Simulation summary

Formula; System; Theory; Remark; Quadrupole coupling C_Q of ¹⁷O [MHz]
low-density amorphous structure of InGaZnO4 at 5.53 grams per cubic centimetre; "O atom (bonded to 2 In and 1 Zn; 1.83 Å from the defect) at an O vacancy holding one H (charge +1; as H on metal; the missing O was bonded to 3 In and 1 Zn; nearest metals In at 1.8 Å, In at 2.5 Å, In at 2.8 Å, In at 2.9 Å and Zn at 3.0 Å)"; HSE06 on r2SCAN geometries; "such values missed their lab check; a learned potential made the glass"; 5.13